Calculated properties

trigonal ordered AlP0.5As0.5 [P3m1, #156], under biaxial strain of -3% in the (11-20) plane; HSE06@PBE; calculated band gap 1.7 eV
rhombohedral Tc4MgO8 [R-3m, #166], fixed MgMn4O8 cell; MS2; density of states within about 0.4 eV of the Fermi level 0.474 states/eV per atom
nitratine (NaNO3) [R-3c, #167], uniaxial strain ε = -0.5% along [11-20]; r²SCAN; lattice constant a 5.068 Å; lattice constant c 16.27 Å; density 2.348 g/cm³; mean distance to the nearest neighbour 1.479 Å; shortest distance from Na to its first shell of neighbours 2.362 Å; longest distance from Na to its first shell of neighbours 2.365 Å [expt.: unstrained NaNO3 (calcite type, R-3c): a = 5.07, c = 16.82 Å (298 K); unstrained NaNO3 (soda niter, R-3c): density 2.261 g/cm³ (from X-ray cell)]
WMoO6 [P4cc], -1.5% biaxial strain in the (100) plane; GGA-PBEsol (remark: without LO-TO splitting); highest zone-center phonon frequency 1043 cm⁻¹
wurtzite MgO [P63mc, #186]; PBE+D3(BJ)-ATM; calculated smallest direct gap 3.420 eV [expt.: MgO (magnesia, Fm-3m): band gap 7.8 eV]
orthorhombic SnSeO4 [Pnma, #62]; GGA-PBEsol; density 4.677 g/cm³; mean distance to the nearest neighbour 1.757 Å; lattice constant a 8.893 Å; lattice constant b 5.694 Å; lattice constant c 7.339 Å; mean distance from the Se site to its 4 nearest neighbours 1.663 Å
Pt7PdGeSi7 [Pm]; GGA-PBEsol; density of states within about 0.4 eV of the Fermi level 0.266 states/eV per atom
La2RuAlO6 [P4/mmm], at 4 GPa; MACE-MPA-0 (machine-learned potential); volume 12 Å³ per atom